First-principles data

O2 V1 (space group C2/m, #12)
functional: HISS
largest spin moment on one atom: 0.883 μB

In1 La1, (110) surface slab, ≈14 Å thick, In → Cd substitution at the outermost In sites
functional: DFT (r2SCAN)
computed band gap: 0.0 eV

Cs1 In1 P2 Zn1 (110) surface (space group C2/m, #12), 11.9 Å thick film
functional: HISS+SOC
electron affinity: 2.1 eV

SnGe14C (space group P3m1), neutral Ge vacancy (site 11 of 14), 48-atom cell
functional: DFT (r2SCAN)
mean outward shift of the defect site's first shell of neighbours: -0.329 Å
largest shift of a host atom: 0.350 Å

double perovskite Cs2NaBiCl6, neutral missing cesium atom (V_Cs), 30-atom simulation cell, with respect to the elemental phases
functional: DFT (r2SCAN)
formation energy: 5.6 eV

Co1 Ni4 (001) surface (space group I4/m, #87), 5.2 Å thick film
functional: mBEEF
density of states within about 0.2 eV of the Fermi level: 1.005 states/eV per atom
spin polarisation near the Fermi level: -70.14 %
largest spin moment on one atom: 2.028 μB

Al1 Ge1 Ta6 (space group Pm-3, #200), substitutional silicon on the aluminum site (Si_Al), 1/4 substitution
functional: SCAN+rVV10
density of states within about 0.4 eV of the Fermi level: 0.951 states/eV per atom

Co1 Pt1 Ti1 W1 (space group Pmmm, #47)
functional: DFT (r2SCAN)
lattice constant a: 3.676 Å
lattice constant b: 3.865 Å
lattice constant c: 3.951 Å
density: 14.37 g/cm³
mean distance to the nearest neighbour: 2.667 Å
mean distance from Pt to its 12 nearest neighbours: 2.710 Å

Al1 Au4 (010) surface (space group Cmmm, #65), 9.7 Å thick film
functional: hybrid DFT (HSE06)
remark: doubtful: it includes the strain energy of another functional's geometry
surface energy: 0.9 J/m2

LaIrSn3, (100) film, about 10 Å thick (on the ordered crystal's own axes), with Al for the outermost Sn
functional: BLYP
work function: 3.3 eV

C3 Sn2 Zr5 (space group P-1, #2), neutral missing zirconium atom (V_Zr) (site 2 of 3), 30-atom supercell
functional: r2SCAN+SOC
density of states within about 0.4 eV of the Fermi level: 0.320 states/eV per atom

Ba1 F6 V1 (11-20) surface (space group R-3m, #166), 3.7 Å thick film
functional: DFT-PBEsol
remark: doubtful: the gap is so narrow that the bands may be crossed or inverted
computed band gap: 0.0 eV